Simulation summary

CCSD(T)//ωB97X-D3(BJ) gives gaseous PhCF3 (name: trifluoromethylbenzene) a vertical ionization potential of 9.93 eV and an adiabatic ionization energy of 9.66 eV.

CCSD(T)//ωB97X-D3(BJ) predicts that gaseous ZnCpMe (name: (cyclopentadienyl)(methyl)zinc) (remark: not checked against measurements) has a vertical ionization potential of 8.67 eV and an adiabatic ionization potential with rearrangement of the cation of 8.37 eV.

ωB97M-V//ωB97X-D3(BJ) gives gaseous TiCl3(dmae) (name: trichloro(2-dimethylaminoethoxo)titanium) (remark: not checked against measurements) a vertical ionization potential of 10.18 eV, an adiabatic ionization potential with rearrangement of the cation of 8.21 eV, a VEA of 1.74 eV and an EA (adiabatic) of 2.36 eV.

B2GP-PLYP-D3(BJ)//ωB97X-D3(BJ) gives gaseous Cr(CO)5(PH3) (name: pentacarbonyl(phosphine)chromium) (remark: not checked against measurements; the double hybrid and the other functionals disagree) a vertical ionization potential of 8.83 eV and an adiabatic ionization energy of 8.70 eV.